DFT results

p(2×1)-O/Mo(110) (0.5 ML, threefold hollow), surface Mo atom (bonded to 2 O and 10 Mo, and to N of the adsorbate; 1.1 Å below the adsorbate-free surface's top heavy atom) beside intact adsorbed benzotriazole, areal coverage of 0.89 per square nanometer by r2SCAN ΔSCF on r2SCAN+rVV10 geometries (remark: its lab check passed, but had no case like this) → core-level Mo 3d5/2 binding energy (from the Fermi level, calibrated to one measured line) 228.40 eV, core-level Mo 3d5/2 binding-energy shift (relative to the substrate's own line) 0.50 eV, initial-state part of the Mo 3d5/2 shift (relative to the substrate's own line) 0.57 eV, final-state (screening) part of the Mo 3d5/2 shift (relative to the substrate's own line) -0.07 eV